First-principles data

LaYAl2O6 [I-42m], at 1.5 GPa
functional: PBEsol
remark: doubtful
direction-averaged hole mass mh (harmonic mean): 1.075 m_0

W₃S₅Se [Cm], +3% (001) biaxial strain
functional: PBE+D3(BJ)
lowest ω_opt(Γ) (< 0 if imaginary): 122.3 1/cm

Ag₄CuNiSn₂ [Pmm2]
functional: PW91
calculated bandgap energy: 0.00 eV

ordered Sr₀.₅Ca₀.₅RuO₃ [I-42m], -1.5% uniaxial deformation along [110]
functional: PBEsol
density of states within about 0.2 eV of the Fermi energy: 0.582 states/eV per atom
spin polarisation of the electronic states near the Fermi level: -19.63 %
largest local magnetic moment (spin contribution): 0.827 μ_B
ΔE vs. the undeformed cell: 2.093 meV/atom
stress along the uniaxial loading direction (positive for tension): -3.995 GPa

CuGeSb₂S₅ [P3m1]
functional: LDA
density of states within about 0.2 eV of the Fermi energy: 0.461 states/eV per atom

TiW2 [Fmmm]
functional: CHGNet 0.3.0 (machine-learned potential)
average volume per atom: 16.2 Å^3/atom

CoRuAl₂ [P4/mmm]
functional: PBEsol
density of states within about 0.2 eV of the Fermi energy: 0.567 states/eV per atom
Fermi velocity averaged over the Fermi surface: 3.856 10⁵ m/s

MnI₂ [C2/m], -0.8% uniaxial deformation along [010]
functional: rev-vdW-DF2
direction-averaged hole mass mh (harmonic mean): 0.642 m_0
largest local magnetic moment (spin contribution): 4.292 μ_B
ΔE vs. the undeformed cell: 0.308 meV/atom
stress along the uniaxial loading direction (positive for tension): -0.364 GPa
experimental value: unstrained MnI2 (trigonal, P-3m1): ordered moment = 4.6 μB (for Mn, 1.3 K)

B2 TiOs [Pm-3m]
functional: PET-OMat-S (machine-learned potential)
polycrystalline shear modulus in the Voigt-Reuss-Hill approximation: 132.7 GPa
E_VRH: 336.7 GPa
elastic tensor component C11: 441.6 GPa
elastic tensor component C12: 143.2 GPa
elastic tensor component C44: 122.7 GPa
Poisson's ratio (Hill): 0.269

HfTiN2 [Pmmn], -1.5% biaxial strain in the (001) plane
functional: PBEsol
longest Ti–X distance (X = first-shell neighbor): 2.196 Å
out-of-plane strain normal to (001): 1.038 %

EuSrTi2O6 [I-42m]
functional: PBEsol
E_f: -3.31 eV/atom

Y2GaScN4 [P3m1], at 3 GPa
functional: GLLB-SC
calculated bandgap energy: 1.97 eV

ordered Sn₀.₂₅Si₀.₂₅Ge₀.₅ [I-42d], +1% uniaxial deformation along [001]
functional: B3PW91
calculated bandgap energy: 1.06 eV

ordered Cs₀.₅K₀.₅Br₀.₅I₀.₅ [P4mm], +2% (100) biaxial strain
functional: PBEsol
ΔE vs. the undeformed cell: 1.428 meV/atom
avg. in-plane stress (+ = tension): 0.259 GPa

NiW [Pmm2]
functional: PET-OMat-S (machine-learned potential)
lowest ω_opt(Γ) (< 0 if imaginary): 52.70 1/cm

rorisite (CaFCl), +3.6% (100) biaxial strain
functional: LDA
calculated lowest direct band-gap energy E_dir: 5.396 eV